First-principles data

amorphous InGaZnO4 (cooled at 270 K/ps), Ga atom (bonded to 4 O; 3.54 Å from the defect) at an O vacancy holding one H (charge +1; as H on metal; the missing O was bonded to 2 In, 1 Ga and 1 Zn; nearest metals In at 2.0 Å, Zn at 2.2 Å, In at 2.8 Å, Ga at 3.3 Å and Ga at 3.5 Å) / r²SCAN (remark: not checked against measurements; a learned potential made the glass; includes a lasting rearrangement of the glass; without the cell's charged background, about 0.2 eV higher per unit of positive charge; with the core hole its sign may differ) / initial-state Ga 1s binding-energy shift (relative to its element's mean in the defect-free film) -0.03 eV / initial-state Ga 1s binding-energy shift (relative to the same atom without the defect) -0.05 eV